Computed values

Within DFT (PBEsol), LuIn3Al4O12 (lutetium indium aluminum oxide) (R3) is found to have a mixing enthalpy with respect to R3c LuAlO3 and R3c InAlO3 of 6.400 meV/atom.